Relaxed structures from a DFT study of Ta on Si's site at the 90° Shockley partial in Si (Fd-3m)

They can include metastable forms and reference structures, such as a clean host or a free molecule. Learned potentials proposed many of the starting structures, and made any amorphous part.

The defect in the dipole's cell (Si575Ta, net moment 1 μB), relaxed in r2SCAN:
576
Lattice="18.8433 -18.9121 -0.0004 21.0148 18.9121 -0.0003 0 0 15.3992" pbc="T T T"
Si 23.082 -12.991 0.045
Si 18.672 -12.199 0.044
Si 25.254 -12.158 0.034
Si 11.934 -9.846 0.038
Si 18.64 -9.84 -0.001
Si 14.172 -9.046 0.004
Si 26.274 9.054 0
Si 28.508 9.858 0.035
Si 15.163 12.17 0.031
Si 17.336 13.004 0.044
Si 21.005 -16.151 0.11
Si 16.554 -15.345 0.1
Si 16.457 -12.986 0.054
Si 7.475 -6.654 0.061
Si 9.706 -5.786 0.053
Si 9.696 -3.37 0.072
Si 31.775 -2.885 0.127
Si 5.065 -2.748 0.118
Si 35.357 2.763 0.114
Si 8.645 2.896 0.128
Si 30.73 3.382 0.069
Si 4.338 3.569 0.105
Si 30.721 5.798 0.05
Si 32.951 6.667 0.056
Si 21.754 12.207 0.051
Si 23.967 12.998 0.059
Si 17.238 15.358 0.104
Si 23.867 15.358 0.105
Si 19.411 16.174 0.106
Si 37.94 -0.383 0.202
Si 2.478 0.403 0.205
Si 4.736 -0.392 0.269
Si 35.683 0.408 0.267
Si 31.334 -0.607 0.534
Si 9.088 0.618 0.535
Si 29.063 -0.619 1.42
Si 11.358 0.626 1.421
Si 15.743 -0.398 1.684
Si 22.416 -0.387 1.744
Si 18.006 0.39 1.743
Si 24.68 0.401 1.682
Si 26.37 -5.925 1.836
Si 26.433 -3.587 1.796
Si 13.149 -3.473 1.823
Si 19.902 -3.541 1.82
Si 28.647 -2.9 1.78
Si 15.449 -2.742 1.814
Si 22.138 -2.735 1.808
Si 18.284 2.738 1.804
Si 24.977 2.745 1.809
Si 11.773 2.908 1.779
Si 20.521 3.54 1.812
Si 27.277 3.481 1.82
Si 13.987 3.592 1.794
Si 14.047 5.931 1.833
Si 20.631 5.896 1.846
Si 22.879 6.648 1.837
Si 22.96 8.997 1.807
Si 15.297 -9.836 1.933
Si 21.947 -9.843 1.916
Si 28.518 -9.798 1.859
Si 17.528 -9.053 1.918
Si 24.143 -9.037 1.903
Si 30.736 -6.787 1.854
Si 17.561 -6.69 1.874
Si 24.165 -6.693 1.86
Si 13.086 -5.853 1.881
Si 19.794 -5.899 1.863
Si 27.342 5.862 1.878
Si 16.251 6.7 1.851
Si 9.685 6.798 1.855
Si 16.242 9.045 1.878
Si 11.9 9.808 1.858
Si 25.16 9.848 1.933
Si 18.428 9.852 1.883
Si 17.694 -16.138 2.033
Si 19.891 -15.346 2.026
Si 13.092 -13.013 1.987
Si 19.786 -12.991 1.975
Si 15.319 -12.206 1.973
Si 21.984 -12.197 1.964
Si 10.818 -9.023 1.964
Si 10.828 -6.619 1.966
Si 32.914 -5.98 1.963
Si 6.315 -5.887 1.992
Si 32.856 -3.648 2.039
Si 6.244 -3.513 2.029
Si 34.984 -2.755 2.04
Si 8.465 -2.648 2.034
Si 31.959 2.661 2.031
Si 5.437 2.771 2.04
Si 34.18 3.527 2.025
Si 7.566 3.661 2.041
Si 7.507 5.992 1.965
Si 29.599 6.63 1.963
Si 29.616 9.035 1.965
Si 18.428 12.207 1.964
Si 25.101 12.218 1.978
Si 20.62 13.019 1.962
Si 20.523 15.375 2.022
Si 22.729 16.15 2.039
Si 1.407 -0.4 2.124
Si 39.014 0.414 2.121
Si 34.618 -0.408 2.215
Si 5.805 0.425 2.215
Si 8.084 -0.311 2.396
Si 32.338 0.323 2.393
Si 12.37 -0.308 3.416
Si 28.05 0.314 3.415
Si 25.756 -0.398 3.583
Si 14.663 0.398 3.584
Si 29.65 -3.747 3.731
Si 16.553 -3.538 3.746
Si 23.204 -3.53 3.737
Si 18.815 -2.75 3.741
Si 25.426 -2.741 3.712
Si 12.023 -2.648 3.74
Si 19.084 -0.399 3.675
Si 21.34 0.409 3.675
Si 14.988 2.738 3.711
Si 28.401 2.655 3.738
Si 21.611 2.76 3.737
Si 17.208 3.519 3.732
Si 23.875 3.544 3.74
Si 10.772 3.757 3.731
Si 18.64 -9.84 3.848
Si 25.225 -9.824 3.833
Si 20.854 -9.047 3.836
Si 27.421 -9.05 3.786
Si 14.2 -6.665 3.81
Si 20.885 -6.689 3.792
Si 27.425 -6.73 3.766
Si 29.644 -6.052 3.768
Si 16.454 -5.9 3.794
Si 23.1 -5.886 3.78
Si 17.303 5.868 3.77
Si 23.979 5.905 3.78
Si 10.779 6.062 3.768
Si 12.998 6.74 3.764
Si 19.517 6.652 3.776
Si 26.231 6.674 3.808
Si 19.436 8.997 3.813
Si 12.999 9.06 3.785
Si 15.195 9.837 3.827
Si 16.554 -15.345 3.95
Si 16.456 -12.986 3.903
Si 23.082 -12.99 3.895
Si 18.672 -12.199 3.893
Si 25.255 -12.158 3.884
Si 11.934 -9.846 3.888
Si 14.172 -9.045 3.853
Si 7.475 -6.655 3.911
Si 9.705 -5.787 3.903
Si 9.695 -3.371 3.922
Si 30.729 3.382 3.919
Si 30.721 5.798 3.9
Si 32.951 6.668 3.906
Si 26.266 9.054 3.864
Ta 21.784 9.856 3.851
Si 28.501 9.858 3.89
Si 15.166 12.171 3.883
Si 21.73 12.362 3.927
Si 17.337 13.008 3.895
Si 23.989 13.014 3.919
Si 21.006 -16.149 3.958
Si 31.776 -2.885 3.977
Si 5.076 -2.736 3.969
Si 35.357 2.763 3.964
Si 8.646 2.898 3.978
Si 4.339 3.569 3.955
Si 17.239 15.361 3.956
Si 23.882 15.373 3.959
Si 19.414 16.171 3.964
Si 4.74 -0.383 4.119
Si 37.941 -0.384 4.053
Si 2.48 0.407 4.053
Si 35.684 0.408 4.117
Si 31.334 -0.607 4.384
Si 9.089 0.62 4.385
Si 29.063 -0.618 5.27
Si 11.36 0.629 5.271
Si 15.744 -0.396 5.534
Si 24.68 0.403 5.532
Si 26.433 -3.587 5.645
Si 28.647 -2.9 5.629
Si 22.417 -0.386 5.593
Si 18.007 0.394 5.594
Si 11.776 2.911 5.63
Si 13.991 3.597 5.645
Si 28.519 -9.798 5.708
Si 30.737 -6.787 5.704
Si 17.561 -6.69 5.723
Si 24.165 -6.693 5.709
Si 13.087 -5.852 5.731
Si 19.794 -5.899 5.712
Si 26.37 -5.925 5.686
Si 13.15 -3.472 5.673
Si 19.902 -3.54 5.67
Si 15.45 -2.741 5.665
Si 22.138 -2.735 5.657
Si 18.286 2.743 5.655
Si 24.977 2.747 5.66
Si 27.277 3.482 5.671
Si 20.523 3.551 5.666
Si 14.055 5.936 5.684
Si 20.628 5.911 5.705
Si 27.343 5.862 5.73
Si 16.262 6.706 5.703
Si 22.87 6.68 5.713
Si 9.686 6.798 5.704
Si 11.901 9.809 5.707
Si 13.092 -13.012 5.837
Si 19.786 -12.991 5.824
Si 15.319 -12.206 5.822
Si 21.984 -12.197 5.814
Si 15.297 -9.835 5.782
Si 21.947 -9.843 5.765
Si 17.528 -9.052 5.768
Si 10.821 -9.022 5.815
Si 24.142 -9.037 5.752
Si 10.829 -6.618 5.815
Si 32.915 -5.98 5.814
Si 6.324 -5.882 5.844
Si 7.507 5.993 5.815
Si 29.601 6.631 5.814
Si 29.619 9.036 5.817
Si 16.272 9.053 5.754
Si 18.467 9.871 5.777
Si 25.191 9.851 5.821
Si 18.439 12.226 5.814
Si 25.116 12.222 5.839
Si 17.693 -16.137 5.883
Si 19.891 -15.346 5.875
Si 32.856 -3.648 5.89
Si 6.249 -3.509 5.881
Si 34.984 -2.753 5.892
Si 8.469 -2.645 5.886
Si 31.959 2.661 5.881
Si 5.437 2.772 5.892
Si 34.179 3.528 5.875
Si 7.567 3.662 5.891
Si 22.989 9.036 5.88
Si 20.618 13.07 5.867
Si 20.518 15.409 5.905
Si 22.731 16.161 5.89
Si 1.409 -0.392 5.973
Si 39.012 0.416 5.974
Si 34.619 -0.406 6.066
Si 5.806 0.427 6.069
Si 8.086 -0.308 6.246
Si 32.338 0.324 6.243
Si 12.375 -0.303 7.266
Si 28.05 0.314 7.265
Si 25.756 -0.398 7.432
Si 14.67 0.407 7.434
Si 19.084 -0.4 7.526
Si 21.34 0.408 7.524
Si 27.421 -9.05 7.635
Si 20.885 -6.689 7.642
Si 27.425 -6.731 7.615
Si 29.644 -6.052 7.617
Si 16.454 -5.9 7.644
Si 23.1 -5.886 7.629
Si 29.65 -3.747 7.58
Si 16.553 -3.538 7.596
Si 23.204 -3.529 7.586
Si 18.815 -2.75 7.591
Si 25.426 -2.741 7.562
Si 12.027 -2.644 7.591
Si 28.401 2.655 7.588
Si 14.999 2.75 7.561
Si 21.611 2.759 7.587
Si 17.221 3.541 7.583
Si 23.875 3.54 7.594
Si 10.773 3.758 7.581
Si 17.325 5.898 7.624
Si 23.978 5.901 7.639
Si 10.779 6.063 7.617
Si 12.998 6.74 7.614
Si 19.54 6.702 7.635
Si 12.995 9.06 7.636
Si 23.082 -12.99 7.745
Si 18.672 -12.199 7.743
Si 25.255 -12.158 7.734
Si 11.935 -9.846 7.739
Si 18.64 -9.839 7.698
Si 25.225 -9.824 7.682
Si 14.173 -9.045 7.703
Si 20.854 -9.047 7.685
Si 14.2 -6.665 7.66
Si 26.233 6.677 7.66
Si 19.576 9.06 7.68
Si 26.302 9.059 7.731
Si 15.19 9.838 7.684
Si 21.785 9.87 7.725
Si 15.166 12.172 7.735
Si 17.338 13.009 7.747
Si 21.006 -16.148 7.809
Si 16.554 -15.344 7.8
Si 16.456 -12.985 7.753
Si 7.483 -6.651 7.763
Si 9.711 -5.783 7.754
Si 9.699 -3.367 7.773
Si 31.776 -2.885 7.827
Si 5.069 -2.744 7.818
Si 35.356 2.766 7.814
Si 8.646 2.898 7.828
Si 30.73 3.382 7.77
Si 4.339 3.57 7.806
Si 30.721 5.798 7.751
Si 32.952 6.668 7.757
Si 28.527 9.862 7.753
Si 21.754 12.23 7.754
Si 23.972 13.006 7.762
Si 17.238 15.363 7.808
Si 23.871 15.366 7.806
Si 19.406 16.193 7.83
Si 37.936 -0.37 7.912
Si 2.48 0.408 7.905
Si 4.738 -0.389 7.969
Si 35.68 0.413 7.969
Si 31.334 -0.607 8.233
Si 9.09 0.621 8.236
Si 29.064 -0.619 9.119
Si 11.361 0.629 9.121
Si 15.746 -0.394 9.384
Si 22.417 -0.387 9.443
Si 18.008 0.396 9.444
Si 24.681 0.401 9.382
Si 26.37 -5.926 9.534
Si 26.433 -3.589 9.493
Si 13.151 -3.471 9.523
Si 19.902 -3.54 9.52
Si 28.647 -2.9 9.479
Si 15.451 -2.739 9.514
Si 22.138 -2.735 9.507
Si 18.287 2.746 9.505
Si 24.978 2.745 9.512
Si 11.776 2.911 9.479
Si 27.278 3.481 9.521
Si 13.991 3.596 9.495
Si 20.524 3.551 9.515
Si 14.053 5.935 9.534
Si 15.298 -9.835 9.632
Si 21.946 -9.843 9.615
Si 28.516 -9.799 9.558
Si 17.529 -9.052 9.618
Si 24.141 -9.037 9.601
Si 30.736 -6.787 9.555
Si 17.561 -6.69 9.573
Si 24.164 -6.694 9.558
Si 13.089 -5.851 9.582
Si 19.794 -5.899 9.562
Si 20.633 5.911 9.555
Si 27.343 5.862 9.58
Si 16.259 6.705 9.555
Si 22.866 6.705 9.563
Si 9.685 6.798 9.554
Si 16.28 9.049 9.598
Si 22.904 9.071 9.629
Si 11.899 9.809 9.558
Si 18.477 9.856 9.608
Si 25.139 9.851 9.639
Si 17.694 -16.133 9.735
Si 19.892 -15.344 9.726
Si 13.093 -13.012 9.688
Si 19.786 -12.99 9.674
Si 15.32 -12.205 9.673
Si 21.984 -12.196 9.663
Si 10.829 -9.022 9.67
Si 10.832 -6.617 9.667
Si 32.913 -5.979 9.665
Si 6.322 -5.883 9.691
Si 32.854 -3.648 9.74
Si 6.246 -3.511 9.729
Si 34.982 -2.754 9.742
Si 8.467 -2.646 9.735
Si 31.96 2.661 9.731
Si 5.437 2.77 9.741
Si 34.18 3.529 9.726
Si 7.566 3.661 9.741
Si 7.506 5.992 9.665
Si 29.602 6.63 9.665
Si 29.63 9.035 9.676
Si 18.441 12.212 9.663
Si 25.109 12.222 9.68
Si 20.637 13.013 9.683
Si 20.53 15.369 9.732
Si 22.729 16.157 9.738
Si 1.408 -0.395 9.823
Si 39.015 0.422 9.827
Si 34.617 -0.407 9.917
Si 5.804 0.423 9.917
Si 8.085 -0.309 10.095
Si 32.337 0.324 10.094
Si 12.375 -0.304 11.116
Si 28.051 0.312 11.114
Si 25.759 -0.404 11.279
Si 14.669 0.406 11.284
Si 29.648 -3.747 11.43
Si 16.554 -3.537 11.445
Si 23.204 -3.531 11.435
Si 18.815 -2.75 11.44
Si 25.427 -2.745 11.41
Si 12.026 -2.645 11.44
Si 19.084 -0.399 11.375
Si 21.34 0.408 11.373
Si 14.998 2.749 11.411
Si 28.403 2.654 11.437
Si 21.611 2.759 11.436
Si 17.221 3.54 11.433
Si 23.873 3.546 11.439
Si 10.772 3.757 11.43
Si 18.64 -9.84 11.548
Si 25.221 -9.825 11.531
Si 20.854 -9.047 11.535
Si 27.416 -9.05 11.483
Si 14.201 -6.665 11.511
Si 20.885 -6.689 11.491
Si 27.423 -6.73 11.465
Si 29.641 -6.052 11.467
Si 16.455 -5.9 11.494
Si 23.1 -5.887 11.479
Si 17.324 5.896 11.474
Si 23.973 5.91 11.483
Si 10.778 6.062 11.467
Si 12.997 6.739 11.463
Si 19.539 6.7 11.484
Si 26.228 6.676 11.508
Si 12.998 9.06 11.483
Si 19.569 9.059 11.529
Si 15.195 9.836 11.527
Si 21.783 9.855 11.545
Si 16.456 -12.984 11.604
Si 23.081 -12.991 11.595
Si 18.672 -12.199 11.593
Si 25.254 -12.158 11.583
Si 11.942 -9.846 11.591
Si 14.177 -9.045 11.555
Si 7.477 -6.653 11.611
Si 9.708 -5.785 11.603
Si 9.696 -3.369 11.622
Si 30.731 3.381 11.619
Si 30.723 5.797 11.6
Si 32.953 6.668 11.607
Si 26.259 9.058 11.559
Si 28.5 9.859 11.591
Si 15.168 12.17 11.583
Si 21.752 12.215 11.6
Si 17.341 13.004 11.595
Si 23.968 13 11.61
Si 21.005 -16.15 11.659
Si 16.554 -15.342 11.651
Si 31.774 -2.885 11.677
Si 5.066 -2.747 11.667
Si 35.358 2.762 11.664
Si 8.646 2.897 11.678
Si 4.338 3.569 11.655
Si 17.24 15.357 11.655
Si 23.869 15.361 11.654
Si 19.416 16.167 11.665
Si 4.737 -0.391 11.818
Si 37.942 -0.387 11.754
Si 2.479 0.405 11.754
Si 35.685 0.407 11.817
Si 31.333 -0.606 12.084
Si 9.089 0.619 12.085
Si 29.063 -0.619 12.97
Si 11.359 0.628 12.97
Si 15.745 -0.396 13.233
Si 24.683 0.394 13.226
Si 26.433 -3.588 13.345
Si 28.646 -2.9 13.33
Si 22.418 -0.389 13.291
Si 18.007 0.394 13.293
Si 24.981 2.735 13.35
Si 11.775 2.909 13.329
Si 13.99 3.595 13.344
Si 28.511 -9.799 13.404
Si 30.735 -6.787 13.402
Si 17.561 -6.69 13.424
Si 24.164 -6.694 13.409
Si 13.087 -5.852 13.431
Si 19.794 -5.9 13.412
Si 26.37 -5.926 13.386
Si 13.15 -3.472 13.373
Si 19.902 -3.541 13.369
Si 15.45 -2.741 13.364
Si 22.138 -2.737 13.356
Si 18.286 2.743 13.354
Si 20.523 3.547 13.365
Si 27.278 3.48 13.368
Si 14.051 5.933 13.383
Si 20.63 5.906 13.403
Si 27.343 5.861 13.426
Si 16.256 6.703 13.404
Si 22.864 6.695 13.414
Si 9.683 6.797 13.403
Si 16.275 9.047 13.446
Si 11.892 9.809 13.4
Si 13.093 -13.013 13.537
Si 19.786 -12.991 13.524
Si 15.32 -12.205 13.523
Si 21.984 -12.197 13.513
Si 15.299 -9.835 13.484
Si 21.947 -9.843 13.465
Si 17.53 -9.052 13.469
Si 10.822 -9.022 13.513
Si 24.142 -9.037 13.453
Si 10.829 -6.618 13.515
Si 32.913 -5.979 13.511
Si 6.318 -5.886 13.541
Si 7.505 5.991 13.514
Si 29.6 6.63 13.512
Si 29.62 9.035 13.512
Si 22.896 9.06 13.451
Si 25.13 9.847 13.488
Si 18.472 9.853 13.458
Si 18.439 12.208 13.514
Si 25.106 12.218 13.528
Si 20.637 13.004 13.532
Si 17.694 -16.137 13.582
Si 19.891 -15.347 13.576
Si 32.854 -3.648 13.588
Si 6.243 -3.513 13.579
Si 34.983 -2.755 13.589
Si 8.465 -2.648 13.584
Si 31.96 2.66 13.581
Si 5.436 2.768 13.59
Si 34.18 3.527 13.575
Si 7.565 3.66 13.59
Si 20.531 15.361 13.58
Si 22.728 16.153 13.587
Si 1.407 -0.398 13.672
Si 39.014 0.416 13.671
Si 34.618 -0.408 13.765
Si 5.803 0.422 13.767
Si 8.084 -0.311 13.945
Si 32.338 0.323 13.943
Si 12.373 -0.305 14.965
Si 28.05 0.313 14.964
Si 25.756 -0.399 15.131
Si 14.667 0.404 15.133
Si 19.083 -0.402 15.224
Si 21.34 0.403 15.222
Si 27.42 -9.05 15.335
Si 20.886 -6.689 15.342
Si 27.424 -6.73 15.315
Si 29.643 -6.052 15.317
Si 16.454 -5.901 15.343
Si 23.1 -5.886 15.329
Si 29.65 -3.748 15.28
Si 16.553 -3.539 15.295
Si 23.204 -3.53 15.286
Si 18.814 -2.752 15.29
Si 25.426 -2.741 15.262
Si 12.025 -2.646 15.289
Si 14.996 2.747 15.26
Si 28.401 2.655 15.287
Si 21.611 2.751 15.283
Si 17.218 3.536 15.283
Si 23.879 3.52 15.277
Si 10.77 3.756 15.28
Si 17.32 5.892 15.323
Si 23.983 5.873 15.314
Si 10.775 6.061 15.316
Si 12.993 6.738 15.311
Si 19.535 6.694 15.332
Si 12.982 9.058 15.326
Si 25.224 -9.825 15.382
Si 20.854 -9.047 15.386
Si 14.199 -6.665 15.36
Si 26.229 6.671 15.356
Si 19.56 9.051 15.376
Si 15.172 9.836 15.363
Si 21.774 9.847 15.368
